{"formula": "Li4Sc2TaNbS8", "sg": "#12", "xc": "PET-OMAD-S (machine-learned potential)", "shear modulus (Hill average) [GPa]": 42.00, "Young's modulus (Hill average) [GPa]": 103.7, "highest zone-centre vibration of the computed cell [cm⁻¹]": 385.9}
{"formula": "Mo4S2Se5Te", "sg": "#156", "xc": "PET-OMat-S+D3(BJ) (machine-learned potential)", "shear modulus (Hill average) [GPa]": 35.35, "Young's modulus (Hill average) [GPa]": 88.29, "elastic constant C11 [GPa]": 177.6, "elastic constant C12 [GPa]": 52.32, "elastic constant C13 [GPa]": 17.68, "elastic constant C33 [GPa]": 67.49}
{"formula": "ZnO", "sg": "F-43m", "xc": "PBE", "shear modulus (Hill average) [GPa]": 40.70, "Young's modulus (Hill average) [GPa]": 110.5, "elastic constant C11 [GPa]": 156.3, "elastic constant C12 [GPa]": 116.1, "elastic constant C44 [GPa]": 65.01, "experiment": "ZnO (P63mc): shear modulus = 45.5 GPa (298 K, isotropic average from single-crystal elastic constants), Young's modulus = 123 GPa (298 K, isotropic average from single-crystal elastic constants)"}
{"formula": "NiCoIrSi6", "sg": "Imm2", "xc": "MACE-MPA-0 (machine-learned potential)", "shear modulus (Hill average) [GPa]": 45.35, "Young's modulus (Hill average) [GPa]": 125.0, "highest zone-centre vibration of the computed cell [cm⁻¹]": 381.8, "energy of mixing from NiCo2Si6 and NiIr2Si6 in the Immm structure [meV/atom]": 8.054}
{"formula": "Ba3EuO4", "sg": "#221", "xc": "PBE", "shear modulus (Hill average) [GPa]": 39.30, "Young's modulus (Hill average) [GPa]": 99.91, "highest zone-centre vibration of the computed cell [cm⁻¹]": 223.7, "largest spin moment on one atom [μB]": 6.722, "Poisson's ratio (Hill average)": 0.271, "longitudinal speed of sound in a polycrystal [km/s]": 4.431}
{"formula": "FeNiF4", "sg": "#65", "xc": "PET-OMat-S (machine-learned potential)", "shear modulus (Hill average) [GPa]": 37.21, "Young's modulus (Hill average) [GPa]": 99.33}
{"formula": "SnGe7", "sg": "#215", "xc": "GFN1-xTB (tight binding)", "shear modulus (Hill average) [GPa]": 29.95, "Young's modulus (Hill average) [GPa]": 78.56, "energy of mixing from Sn and Ge in the Fd-3m structure [meV/atom]": -81.45, "Poisson's ratio (Hill average)": 0.312, "Vickers hardness (empirical estimate) [GPa]": 4.522, "longitudinal speed of sound in a polycrystal [km/s]": 4.600}
{"formula": "Si3GeO8", "sg": "#5", "xc": "PBEsol", "shear modulus (Hill average) [GPa]": 33.19, "Young's modulus (Hill average) [GPa]": 57.04, "energy of mixing from SiO2 and GeO2 in the P41212 structure [meV/atom]": 6.623}
{"formula": "Hf8AlGe3", "sg": "#89", "xc": "PET-OMat-S (machine-learned potential)", "shear modulus (Hill average) [GPa]": 81.85, "Young's modulus (Hill average) [GPa]": 202.2, "highest zone-centre vibration of the computed cell [cm⁻¹]": 328.0, "energy of mixing from Hf2Ge and Hf2Al in the I4/mcm structure [meV/atom]": -15.42, "Poisson's ratio (Hill average)": 0.235, "longitudinal speed of sound in a polycrystal [km/s]": 4.477}
{"formula": "ScInAlN3", "sg": "#156", "xc": "PET-MAD-S 1.6 (machine-learned potential)", "shear modulus (Hill average) [GPa]": 134.4, "Young's modulus (Hill average) [GPa]": 334.4, "elastic constant C11 [GPa]": 418.7, "elastic constant C12 [GPa]": 139.5, "elastic constant C13 [GPa]": 94.74, "elastic constant C33 [GPa]": 462.0}
{"formula": "NiZnAl2", "sg": "#11", "xc": "MACE-MPA-0 (machine-learned potential)", "shear modulus (Hill average) [GPa]": 46.26, "Young's modulus (Hill average) [GPa]": 119.5}
{"formula": "Mg6SSe2Te3", "sg": "#8", "xc": "PET-OMAD-S (machine-learned potential)", "shear modulus (Hill average) [GPa]": 12.58, "Young's modulus (Hill average) [GPa]": 34.18, "highest zone-centre vibration of the computed cell [cm⁻¹]": 319.5}